Compound, Space group, System, Method, Result
K2Np3O8(TeO3)2, P-1, 237Np Mössbauer spectrum, DFT-r2SCAN, average Mössbauer isomer shift (IS) referenced to NpAl2 -51 mm/s
Cu4Se3, Fd-3m, -, DFT-r2SCAN, "real part of the dielectric function at 633 nm 2.4; optical dielectric constant (imaginary part, 633 nm) 0.90"
Sm2SCl4, C2/c, -, DFT-r2SCAN, c-axis hole effective mass 2.2 m_e; hole effective mass along b 3.2 m_e; hole effective mass along a* 7.1 m_e
Ni2PtSi, I4/mcm, -, DFT-r2SCAN, cell volume per atom 12 Å^3/atom